We ran RPBE on the (101̄0) surface of CGeSc₂ [No. 194] and found that its adsorption energy of N by RPBE is -0.59 eV.

We ran RPBE on the (142) surface of Fe₉Mn₃Si₄ [No. 38] and found that its adsorption energy of N by RPBE is -0.92 eV.

When the (010) surface of GeSc₅Se₅ [No. 12] is calculated with RPBE, the adsorption energy of N by RPBE is 0.22 eV.

We ran RPBE on the (201) surface of Ca₄P₂S [No. 65] and found that its adsorption energy of N by RPBE is 0.74 eV.

When tetragonal Mo₅Si₃ is calculated with RPBE, the adsorption energy of N by RPBE is -1.55 eV.

When the (001) surface of BaCaZn [No. 129] (slab: large) is calculated with RPBE, the adsorption energy of N by RPBE is -0.83 eV.

We ran RPBE on the (100) surface of COTi₂ [No. 141] and found that its adsorption energy of N by RPBE is -0.15 eV.

We ran RPBE on the (110) surface of Nd11Ni4In9 [Cmmm] and found that its adsorption energy of N by RPBE is -1.60 eV.

We ran RPBE on the (0001) surface of Ga₂La₂Ru₅ [No. 166] and found that its adsorption energy of N by RPBE is -1.52 eV.

When the (112) surface of ordered LaGe₀.₅Si₁.₅ [No. 44] is calculated with RPBE, the adsorption energy of N by RPBE is -0.68 eV.

When the (001) surface of MoOsIrPt [P2/m] is calculated with RPBE, the adsorption energy of N by RPBE is -0.33 eV, the adsorption energy of O by RPBE is 0.32 eV and the adsorption energy of N less that of O by RPBE is -0.65 eV.

When cubic Laves phase LaAl2 [Fd-3m] is calculated with RPBE, the adsorption energy of N by RPBE is -1.16 eV.

We ran RPBE on the (110) surface of Mo₂ReSi [No. 131] and found that its adsorption energy of N by RPBE is -0.47 eV.

We ran RPBE on the (201) surface of InRu₂Y₂ [No. 127] and found that its adsorption energy of N by RPBE is -1.20 eV.

When the (021) surface of P₃Rb₄ [No. 63] is calculated with RPBE (remark: relaxed again to a c axis 8% longer than its try's), the adsorption energy of N by RPBE is 0.16 eV.

We ran RPBE on the (0001) surface of Co₅Ir₉Mn₂ [No. 187] (slab: large) and found that its adsorption energy of N by RPBE is -0.43 eV, its adsorption energy of O by RPBE is 0.53 eV and its adsorption energy of N less that of O by RPBE is -0.96 eV.

When the (101̄2) surface of S₈V₇ [No. 152] is calculated with RPBE, the adsorption energy of N by RPBE is -1.11 eV.

When the (0001) surface of Sc2Ru3Si [P63/mmc] is calculated with RPBE, the adsorption energy of N by RPBE is -0.94 eV.

When the (110) surface of Fe₈Mn₃Si₅ [No. 221] is calculated with RPBE, the adsorption energy of N by RPBE is -1.03 eV.

When the (001) surface of Ir₂Os [No. 63] is calculated with RPBE, the adsorption energy of N by RPBE is -0.30 eV, the adsorption energy of O by RPBE is 0.62 eV and the adsorption energy of N less that of O by RPBE is -0.92 eV.

We ran RPBE on the (010) surface of InRu₂Th₂ [No. 65] and found that its adsorption energy of N by RPBE is -0.30 eV.

We ran RPBE on the (001) surface of BaCdO [P4/nmm] and found that its adsorption energy of N by RPBE is 2.18 eV.

When the (110) surface of full-Heusler InNi₂Ti is calculated with RPBE, the adsorption energy of N by RPBE is -1.31 eV, the adsorption energy of O by RPBE is -1.37 eV and the adsorption energy of N less that of O by RPBE is 0.06 eV.

We ran RPBE on Ga₃S₁₁TeY₁₅ [No. 1] (remark: −0.81 eV and −0.52 eV on other faces) and found that its adsorption energy of N by RPBE is -0.58 eV.

When Al₂AsBi [No. 122] is calculated with RPBE, the adsorption energy of N by RPBE is 0.83 eV.

We ran RPBE on the (112̄0) surface of As₆CaIn₅LaSr [No. 156] and found that its adsorption energy of N by RPBE is 0.30 eV.

When the (001) surface of ordered ZrGe₀.₇₅Si₀.₂₅ [No. 25] is calculated with RPBE, the adsorption energy of N by RPBE is 0.27 eV.

When the (010) surface of Co₃Si [No. 65] (slab: large) is calculated with RPBE (remark: relaxed again to a c axis 14% longer than its try's), the adsorption energy of N by RPBE is -0.78 eV, the adsorption energy of O by RPBE is 0.08 eV and the adsorption energy of N less that of O by RPBE is -0.87 eV.

When the (0001) surface of Ba7Ga3 [P63mc] is calculated with RPBE (remark: relaxed again to a volume 9% larger than its try's), the adsorption energy of N by RPBE is -1.18 eV.

When the (120) surface of Co₂MoSi₂Ti [No. 31] is calculated with RPBE, the adsorption energy of N by RPBE is -0.81 eV.

When the (100) surface of Ba₂BiO [No. 140] is calculated with RPBE (remark: relaxed again to a volume 9% larger than its try's), the adsorption energy of N by RPBE is 1.47 eV.

When the (101̄2) surface of Co₃GaSc₂ [No. 164] is calculated with RPBE, the adsorption energy of N by RPBE is -1.56 eV.